DFT results

Al₃YN₄ (Cm), tin incorporated on the yttrium sublattice, ordered alloy
functional: DD-RSH-CAM
shortest Sn–N bond length, q = +1: 2.00 Å
off-center displacement of Sn (charge state +1): 0.04 Å